We ran optB88-vdW//rev-vdW-DF2 on the reaction Ni(iPr-amd)2(g) + SiH4(g) → NiSi(s) + 2 CH3CH(CH3)NCHCH3(g) + 4/3 CH3CCH(g) + 2 HCN(g) + 13/3 H2(g) (iPr-amd: N,N'-diisopropylacetamidinate) (remark: this method missed its lab check, putting depositions too far uphill) and found that its electronic energy of reaction is 5.79 eV, its Gibbs reaction energy at 200 °C, all gases at 1 bar each is -0.78 eV, its Gibbs reaction energy at 300 °C, all gases at 1 bar each is -1.94 eV and its Gibbs reaction energy at 400 °C, all gases at 1 bar each is -3.11 eV. When the reaction Rh(CH2CHCH2)(CO)2* → Rh(CH2CHCH)(CO)2* + H* on Rh(211) precovered with 11.2 H per nm² (1.07 nm² cell) is calculated with harmonic transition-state theory on optB88-vdW//rev-vdW-DF2 (remark: the same calculation in rev-vdW-DF2 missed its lab check on clean surfaces' barriers; the layer rearranges into a higher form than its reference, and a lower one may exist; may be too fast, as any rise to the separated fragments isn't counted), the log10(k_1/s⁻¹), forward step, T = 200 °C is 7.2, the log10(k_1/s⁻¹), forward step, T = 300 °C is 8.3, the log10(k_1/s⁻¹), forward step, T = 400 °C is 9.0 and the log₁₀ of the reaction probability per gas-surface collision at 300 °C, without blocking by the layer is 0.0. When an O atom (neighbours Ga at 1.93 Å (which has 4 O), Zn at 1.94 Å (4 O), Ga at 2.00 Å (3 O), Zn at 2.07 Å (4 O); 1.7 Å from the defect) at an O vacancy (charge 0; the missing O was bonded to 2 Ga and 1 Zn; nearest metals Ga at 1.4 Å, Zn at 1.8 Å, Ga at 2.0 Å, Zn at 3.1 Å and Zn at 3.2 Å) in amorphous GaZnO_x (Ga/Zn = 1/1) (1 eV broadening applied, energy calibrant: measured ZnO peak) is calculated with r²SCAN with a full core hole (remark: such values missed their lab check; a learned potential made the glass), the O K-edge onset energy (σ = 0.25 Mb) is 532.45 eV, the E_centroid (O K-edge XAS, 528–548 eV) is 538.99 eV, the O K-edge XANES peak energy (peak 1 of 3) is 533.7 eV, the absorption peak position E_peak at the O K edge (peak 2 of 3) is 536.5 eV and the energy of the 3rd of 3 peaks in the O K-edge XAS spectrum is 542.1 eV. When the homogeneous gas-phase protolytic reaction between RuClF4 and HCl producing RuCl2F3 and HF is calculated with transition-state theory with Eckart tunneling on ωB97M-V//ωB97X-D3(BJ) (remark: this method missed its lab check on rates; overstated, as the saddle lies below the reactants), the base-10 logarithm of the limiting high-pressure rate constant k_∞ in cm³ molecule⁻¹ s⁻¹ at 100 °C is -9.9, the base-10 logarithm of the limiting high-pressure rate constant k_∞ in cm³ molecule⁻¹ s⁻¹ at 200 °C is -10.4, the base-10 logarithm of the limiting high-pressure rate constant k_∞ in cm³ molecule⁻¹ s⁻¹ at 300 °C is -10.9 and the base-10 logarithm of the limiting high-pressure rate constant k_∞ in cm³ molecule⁻¹ s⁻¹ at 400 °C is -11.1. We ran transition-state theory on RPBE//r²SCAN+rVV10 on the etch step (*Ge)2(*GeH)Ge(OH) + HF(g) → (*Ge)2GeF(OH) + *GeH2 (HF breaking the Ge-Ge dimer bond) on (100) face of germanium in the 2×1 reconstruction, with each dimer passivated by one OH and one H and OH confined to one side of the row (at the Ge initially bonded to O at 1.80 Å and to Ge at 2.44, 2.45 and 2.51 Å, breaking its 2.51 Å bond, 1.28 nm² cell) (remark: r2SCAN+rVV10 missed its lab check on barriers) and found that its base-10 logarithm of the reaction rate in s⁻¹ per unoccupied site, starting from the gaseous reactant at 1 Torr and 250 °C is -8.1, its base-10 logarithm of the reaction rate in s⁻¹ per unoccupied site, starting from the gaseous reactant at 1 Torr and 600 °C is -3.4, its base-10 logarithm of the first-order rate constant in s⁻¹ for reaction of the adsorbed reactant at 25 °C is -13.9, its base-10 logarithm of the first-order rate constant in s⁻¹ for reaction of the adsorbed reactant at 250 °C is -2.1 and its base-10 logarithm of the first-order rate constant in s⁻¹ for reaction of the adsorbed reactant at 600 °C is 4.2. When initially clean monoclinic WO3(001) with 1.8 HF per nm² adsorbed (1.08 nm² slab cell) is calculated with rev-vdW-DF2//r²SCAN+rVV10, the vacuum-level shift ΔE_vac from the unmodified surface, with the slab-interior potential as reference is 0.09 eV. We ran r²SCAN + T-matrix on a Sr substitutional (Sr_Si) in Si-I (off-site Sr, q = +1, total spin moment 1 μ_B) (remark: not checked against measurements; leaves out scattering by the defect's spin or reorientation; rough, as its spin state depends on the k-points; rough, as an atom is too loosely held to be harmonic) and found that its ν_res, lowest resonant scattering frequency of phonons, sharp or broad, from phase shifts is 1.2 THz. We ran r²SCAN + T-matrix on Nb incorporated on the Si sublattice (Nb_Si) in beta-Si3N4 [P6_3/m, hexagonal] (charge state +1) (remark: not checked against measurements; the defect's scattering is probably a little low; a charged defect's resonance can depend on the cell's size; this method makes the pure crystal's conductivity far too high) and found that its ν_res, lowest resonant scattering frequency of phonons, sharp or broad, from phase shifts is 4.5 THz. When N incorporated on the O sublattice (N_O) in anatase TiO2 (μ_tot(q = 0) = 1 μB, μ_tot(q = -1) = 0 μB) is calculated with DD-r²SCAN (remark: one charge is never the lowest (negative U); such values missed their lab check), the PL band width W(0 K) for electron capture by the 0 state is 0.63 eV. When O incorporated on the C sublattice next to Ti incorporated on the Si sublattice (O_C–Ti_Si) in 4H-SiC (4H polytype, charge -1, spin 1/2, on the hexagonal site of C and the quasi-cubic site of Si, about Cs symmetry, nucleus: Si with 4 C at 1.85 to 1.89 Å, 2.93 Å from the atom with the most spin, mean of 2 alike) is calculated with PBEsol on HSE06 geometries (remark: the isotropic part lacks core polarization), the isotropic hyperfine interaction with the ²⁹Si nucleus is -24.8 MHz and the axial component b of the ²⁹Si hyperfine tensor (A∥ = a + 2b) is -0.60 MHz. We ran DD-r²SCAN on F incorporated on the O sublattice next to Mg incorporated on the Si sublattice (F_O–Mg_Si) in alpha-quartz SiO2 (μ_tot(q = +2) = 1 μB, μ_tot(q = +1) = 0 μB) (remark: it has rearranged away from the named sites; such values missed their lab check) and found that its PL band width W(0 K) for electron capture by the +2 state is 0.75 eV. When the reaction SiH2Cl2* → SiH2Cl* + Cl* on Si-terminated CoSi2(111) precovered with 2.7 Me-amd per nm² (1.49 nm² cell, Me-amd: N,N'-dimethylacetamidinate) is calculated with harmonic transition-state theory on RPBE//rev-vdW-DF2 (remark: the layer has a lower arrangement that the search missed; the barrier may be too low, as DFT didn't follow the whole path; the reactant is unbound in this method, so this means little), the log10(k_1/s⁻¹), forward step, T = 200 °C is 7.6, the log10(k_1/s⁻¹), forward step, T = 300 °C is 8.4 and the log10(k_1/s⁻¹), forward step, T = 400 °C is 8.9. When the dissociation of adsorbed SiH4 into adsorbed SiH3 and H on the Cl-covered, Si-terminated Mo3Si(110) surface (8.9 Cl nm⁻²) (slab cell with a surface area of 1.35 nm²) is calculated with r²SCAN+rVV10//rev-vdW-DF2 (remark: not checked against measurements; the layer rearranges into a higher form than its reference, and a lower one may exist), the reaction energy at infinite separation of the adsorbed species is 0.47 eV. When an ordered monolayer of the alcohol C10H5F17O (R-OH → RO* + ½ H2, R = 1H,1H,2H,2H-perfluorodecyl) on bare Ni(111) is calculated with BEEF-vdW on rev-vdW-DF2 geometries (remark: this kind of calculation missed its lab check), the surface coverage that minimizes the energy per molecule (out of 2.4, 2.75 and 3.21) is 2.75 molecules/nm². When Ca incorporated on the Ga sublattice next to an O-site vacancy (Ca_Ga–V_O) in beta-Ga2O3 [C2/m, monoclinic] (CN(O site) = 3 Ga at 1.91 Å on average, CN(Ga site) = 6 O at 2.00 Å on average, total moment 1 μ_B in the +2 charge state and 0 μ_B in the +1 charge state, using the metastable structure of the +2 charge state) is calculated with HISS (remark: such values missed their lab check), the PL band width W(0 K) for electron capture by the +2 state is 0.56 eV. We ran G0W0@ωB97X-D3(BJ)//ωB97X-D3(BJ) on gaseous WOCl4(C2H4) (name: tetrachloro(ethylene)oxotungsten) (remark: not checked against measurements) and found that its E_B of occupied level 13 (numbered from the HOMO, degenerate levels grouped) is 17.1 eV, its E_B of occupied level 14 (numbered from the HOMO, degenerate levels grouped) is 20.3 eV, its E_B of occupied level 15 (numbered from the HOMO, degenerate levels grouped) is 25.0 eV, its E_B of occupied level 16 (numbered from the HOMO, degenerate levels grouped) is 25.3 eV, its E_B of occupied level 17 (numbered from the HOMO, degenerate levels grouped) is 25.7 eV and its E_B of occupied level 18 (numbered from the HOMO, degenerate levels grouped) is 29.6 eV. When Zn at the B position in c-BN (q = -1) is calculated with PBEsol (partly with r²SCAN force constants) + T-matrix (remark: not checked against measurements; the defect's scattering is probably a little low; a charged defect's resonance can depend on the cell's size), the ν_res, lowest resonant scattering frequency of phonons, sharp or broad, from phase shifts is 6.8 THz. When the third transition state in the aqueous cleavage of the P-O bond of PH(O)(OCH2CH3)-OCH2CH3 by acid hydrolysis with H3O⁺ (3 further explicit waters, etchant at 1 mol/L, associative path; at this point: P-O breaks and H transfer) is calculated with ωB97M-V/SMD//B3LYP-D4, the P-O WBO (bond to leaving group) is 0.49. We ran LAK on r²SCAN geometries on an O atom (bonded to 1 In and 2 Ga; 3.36 Å from the defect) at interstitial H (charge +1; as a hydroxyl; nearest metals Ga at 2.5 Å, In at 2.7 Å, In at 2.7 Å, Ga at 2.8 Å and In at 3.1 Å) in amorphous InGaO_x (In/Ga = 1/1) (remark: such values missed their lab check; a learned potential made the glass) and found that its nuclear quadrupole coupling constant C_Q of ¹⁷O is 4.64 MHz. When randomly distributed I_Mo substitutional defects in Mo [Im-3m, cubic] (c = 3.0/100 per lattice site, no phonons, direction-averaged) is calculated with r²SCAN + Kubo-Greenwood on PBEsol geometries, the residual (zero-temperature) resistivity is 27.9 μΩ cm and the residual resistivity per unit defect concentration is 9.3 μΩ cm per % of sites. We ran HSE06 at r²SCAN's lattice on Al incorporated on the Y sublattice next to an O-site vacancy (Al_Y–V_O) in cubic Y2O3 (charge state +2, C1 symmetry) (remark: the structure may be metastable in r2SCAN) and found that its interatomic distance d_Al–O from the defect Al, averaged over 4 adjacent O atoms is 1.831 angstrom. We ran rev-vdW-DF2 on Co(iPr-dad)2 adsorbed on Co/Si-terminated CoSi(100) precovered with 5.1 Cl per nm² (1.56 nm² cell, iPr-dad: 1,4-diisopropyl-1,4-diazabutadiene) (remark: this method missed its lab check on clean surfaces; it binds differently on the clean surface) and found that its E_ads − E_ads(clean surface), positive if weaker is 0.26 eV. We ran r²SCAN on HSE06 geometries on Hf incorporated on the Zr sublattice next to a native O interstitial (Hf_Zr–O_i) in monoclinic ZrO2 [P2_1/c, monoclinic] (charge -1, spin 1/2, about C1 symmetry, nucleus: Zr with 8 O at 2.07 to 2.33 Å, 2.11 Å from the atom with the most spin) (remark: this charge is never the stable one) and found that its ⁹¹Zr quadrupole coupling constant C_Q is 25.0 MHz and its spin-up minus spin-down electron count in the atom's Voronoi cell is -0.017 electrons. When a C atom (bonded to 3 H and C; one of 3 alike) of intact adsorbed SiH3(NiPr2) on bare (001) surface of C54-TiSi2 (at a coverage of 0.64/nm²) is calculated with r²SCAN on r²SCAN+rVV10 geometries (remark: the thin slab distorts; the surface is metastable, as it has a lower form; a bond of the surface opens; the hole is probably overscreened in this small cell; a charge-transfer final state, so the main line may lie higher), the net Bader charge of the core-ionized carbon atom, core-hole charge included is -1.11 e and the increase in the adsorbate's Bader electron population with the core hole (an overestimate of the charge transfer) is 0.43. When CHOH adsorbed on Ru(0001) precovered with 1.3 (Cp) per nm² (1.59 nm² cell) is calculated with rev-vdW-DF2 (remark: this method missed its lab check on clean surfaces; an adsorbed state may be short-lived), the formation energy referenced to gas-phase CH4, H2O and H2 is 1.16 eV. When a C atom (in C4H10Ga; bonded to 3 H and C; one of 2 alike) of reacted GaEt3 (split into C4H10Ga (on O) and C2H5 (on Zn)) on hydroxylated w-ZnO(0001) with a bridging OH coverage of 5.6 nm⁻² (at a coverage of 0.92/nm²) is calculated with HSE06 ΔSCF on r²SCAN+rVV10 geometries (remark: not checked against measurements; the slab has an unscreened polarization field; other products may be lower), the carbon 1s core-electron binding energy shift (ΔCEBE) relative to the C site bonded to 3 H and one C in gaseous Ga(C2H5)3 is -2.44 eV. We ran collision-limit rate theory on CCSD(T)//ωB97X-D3(BJ) on the gas-phase ligand exchange Ti(CH3)Cl3 + AlI3 → Ti(CH3)Cl2I + AlClI2 (remark: not checked against measurements; no saddle was found, and the real rate may be far lower) and found that its common logarithm of an upper bound on the second-order rate coefficient in cm³ molecule⁻¹ s⁻¹ at 100 °C in the infinite-pressure limit is -9.7, its common logarithm of an upper bound on the second-order rate coefficient in cm³ molecule⁻¹ s⁻¹ at 200 °C in the infinite-pressure limit is -9.7, its common logarithm of an upper bound on the second-order rate coefficient in cm³ molecule⁻¹ s⁻¹ at 300 °C in the infinite-pressure limit is -9.6 and its common logarithm of an upper bound on the second-order rate coefficient in cm³ molecule⁻¹ s⁻¹ at 400 °C in the infinite-pressure limit is -9.6. When Be incorporated on the Al sublattice next to S incorporated on the N sublattice (Be_Al–S_N) in w-AlN (charge 0, atom: S with 1 Be at 2.12 Å and 3 Al at 2.20 to 2.24 Å, part of the defect) is calculated with r²SCAN ΔSCF (remark: such values missed their lab check, which had only other elements), the S 2p core-level binding energy shift relative to substitutional S on the N site in charge state +1 is -0.89 eV, the S 2p BE shift due to initial-state effects, relative to the S-on-N defect at q = +1 is -0.87 eV and the final-state screening term in ΔE_B(S 2p) relative to S_N(q = +1) is -0.02 eV. When ZrCp(NMe2)3 adsorbed on Si0.5Ge0.5(100), with OH on each dimer's Si and H on its Ge, on alternate sides of the row (non-dissociative adsorption, θ = 0.82 nm⁻²) is calculated with r²SCAN+rVV10 (remark: not checked against measurements; one random arrangement of the alloy; at best metastable, as a reacted form is lower in r2SCAN+rVV10), the ΔE_ads (negative means binding) is -1.07 eV. When the reaction 1/2 I2(g) → I(surface) on Ir(100) slab, initially bare, with I surface coverage of 3.4 atoms per square nanometre (1.18 nm² slab cell) is calculated with RPBE//r²SCAN+rVV10 (remark: r2SCAN+rVV10 missed its lab check), the cumulative average reaction energy up to this coverage, starting from zero is -1.67 eV and the avg. reaction energy, initial coverage 0.9 nm⁻², final coverage as stated is -1.63 eV. We ran r²SCAN on r²SCAN+rVV10 geometries on a C atom (in C2H6Al; bonded to 3 H and Al; C-Al 1.98 Å) of the adsorbed product of the step AlMe3 → AlMe2* + Me* on clean (110) surface of InP (at a coverage of 0.68/nm²) (remark: the product may have lower forms) and found that its ground-state partial charge on C from Bader analysis is -0.64 e, its net Bader charge of the core-ionized carbon atom, core-hole charge included is -1.39 e and its increase in the adsorbate's Bader electron population with the core hole (an overestimate of the charge transfer) is 0.21. When orthorhombic antipolar Hf0.5Zr0.5O2 (space group No. 61, Pbca) containing cerium on 12.5% of its cation sites (polar-phase (111) in-plane lattice, ε_∥ = +2%, this phase in its lowest-energy epitaxial orientation, single quasirandom Hf14Zr14Ce4O64 supercell) is calculated with HSE06 on r²SCAN+rVV10 geometries (remark: not checked against measurements), the relative energy with respect to the ferroelectric Pca2_1 film is 10.7 meV per formula unit.